First-principles data

Calculations on SiH3(NMe2) adsorbed on bare β-Si3N4(10-10) (0.76 intact molecules per nm²) with ωB97M-V//r²SCAN+rVV10 (remark: not checked against measurements; at best metastable, as a reacted form is lower in r2SCAN+rVV10) yield an adsorption energy (negative if bound) of -2.85 eV.

With HISS, we obtain for the •Si≡Si3 defect near the HfSiO4/Si(001) interface (0.6 Å into the Si from interface 1, the upper (001) face of Si against HfSiO4, total charge 0, reaction: Si• + H2S → Si-SH + H) (remark: one path at one site in one model; a route with other bond changes is lower; the released atom ends up bonded, not free; an end point may not be fully relaxed; more than one step, with one saddle converged; the path dips below its start; not checked against measurements) a forward barrier of 0.78 eV.

With PBEsol, we obtain for anatase TiO2 with 1 La for Ti and 1 interstitial Li in 16 formula units (lowest arrangement found, stress-free, space group P1, the ideal anatase cell's axes a ≤ b) (remark: not checked against measurements; includes local shifts around the defects) a mean polar displacement of Ti along a of 0.014 Å, a mean polar displacement of Ti along b of 0.013 Å and a mean polar displacement of Ti along c of 0.001 Å.

With r²SCAN on HSE06 geometries, we obtain for the As(N)–As(N) center in hexagonal gallium nitride (charge +1, spin 1/2, about Cs symmetry, nucleus: As with 4 Ga at 2.28 to 2.34 Å, part of the defect and with the most spin, mean of 2 alike) a quadrupole coupling eQVzz/h of ⁷⁵As of 134 MHz and a net spin on the atom (in its Voronoi cell) of 0.257 electrons.

With r2SCAN, we obtain for an O atom (bonded to 3 Ga; 2.90 Å from the defect) at an O vacancy (charge 0; the missing O was bonded to 4 Ga; nearest metals Ga at 1.9 Å, Ga at 1.9 Å, Ga at 2.4 Å, Ga at 2.8 Å and Ga at 3.1 Å) in amorphous In-Ga oxide (In:Ga = 1:5) (remark: not checked against measurements; a learned potential made the glass; includes a lasting rearrangement of the glass; with the core hole its sign may differ) an initial-state O 1s binding-energy shift (relative to its element's mean in the defect-free film) of 0.28 eV and an initial-state O 1s binding-energy shift (relative to the same atom without the defect) of -0.24 eV.

Calculations on the etch step (*O)SiF3 + HCl(g) + NH3(g) → *OH + NH3(g) + SiClF3(g) (HCl breaking the last Si-O back bond, with NH3 as the proton's relay; once the site has reacted with 2 HF) on α-cristobalite SiO2(101) surface with 4.9 single silanols/nm² (1.63 nm² surface cell) with RPBE//r²SCAN+rVV10 (remark: r2SCAN+rVV10 missed its lab check on barriers; a higher saddle may lie on the way; the saddle covers only a later part of the step; the saddle covers only part of the step) yield a reverse barrier (from the adsorbed products) of 0.82 eV.

Calculations on a vacancy on a W site near the interface of amorphous HfO2 on monolayer WSe2 (interface 2, 3.2 Å into the single-layer WSe2, bonded to 6 Se) with HSE06+D3(BJ) (remark: one site in one model; the carrier is trapped on other atoms nearby; not converged with the cell's size; a broken-symmetry spin state; this method missed its lab check) yield an effective correlation energy U (charge -2) of 0.36 eV and an effective correlation energy U (charge -3) of 0.28 eV.

Calculations on the Ba(Hf)–W(Hf) center in m-hafnia (charge +1, spin 1/2, about C1 symmetry, nucleus: O with 3 Hf at 2.05 to 2.12 Å, 2.65 Å from the atom with the most spin) with r²SCAN on HSE06 geometries (remark: a lower, rearranged state exists) yield a quadrupole coupling eQVzz/h of ¹⁷O of -0.55 MHz and a net spin on the atom (in its Voronoi cell) of 0.029 electrons.

Calculations on interstitial Ga in amorphous Zn2SiO4 (charge q = +3, average of all cells) with HSE06 on r²SCAN geometries (remark: not checked against measurements; a learned potential made the glass; a lower path may be missing) yield a barrier to migrate 10 Å from its lowest site of 2.66 eV.

Calculations on an ordered monolayer of the carboxylic acid C5H10O2 (R-COOH → RCOO* + H*, R = butyl, H* on a surface anion) on uncovered β-Ga2O3 (010) surface (packing density 2.91 molecules/nm², 2 per supercell) with r²SCAN+rVV10 on rev-vdW-DF2 geometries (remark: not checked against measurements; the uncoated surface has a lower, rebuilt form) yield a reaction energy per molecule (from the uncoated surface and the gas, negative if favourable) of -3.19 eV.

Calculations on Cl-substituted cubic SrTiO3 (Pm-3m) ([Cl] = 2.1×10²¹ cm⁻³, 4.17% of O sites) (non-SOC calculation, ordered array of neutral impurities, host at its undoped r2SCAN lattice constants) with LAK on r²SCAN geometries (remark: the same calculation in HSE06 missed its lab check; forms that distort the whole host were lower) yield a theoretical change in the band gap (undoped host with as many electrons in jellium) of 0.181 eV, an optical effective mass (undoped host with as many electrons in jellium) of 0.824 m_e and a unscreened plasma energy (undoped host with as many electrons in jellium) of 1.87 eV.

Calculations on magnesium and titanium co-doped AlN, hexagonal BN-like polymorph with planarity enforced, 16.7% and 16.7% of cation sites respectively (lattice-matched in plane to wurtzite (0001), biaxially strained by 0%, one SQS supercell (Al32Mg8Ti8N48)) with r2SCAN (remark: not checked against measurements) yield a lattice constant a of 3.189 Å and a lattice constant c of 4.421 Å.